DFT results

[PET-MAD] HfMoRu2P2 (#11), (101) surface: non-dissociative N2 adsorption energy for structures optimised and evaluated with a machine-learning interatomic potential = -1.37 eV
[PET-MAD] AuBe5-type ZrNi5 (F-43m), (111) surface: non-dissociative N2 adsorption energy for structures optimised and evaluated with a machine-learning interatomic potential = -0.84 eV